DFT results

- Cd₃SeTe₃Zn (Pmm2, No. 25): GLLB-SC mean electron effective mass 0.09 m_e
- WAu (Cmme): LDA volume 16.1 Å³/atom
- W2CuRuIr2Rh2 (C222): HSE06 theoretical band gap 0.00 eV
- Li₂MgSiTe₄ (I-42m, No. 121), +2% uniaxial strain along [100], other dimensions held: r²SCAN (remark: without LO-TO splitting) highest zone-center phonon frequency 375 cm-1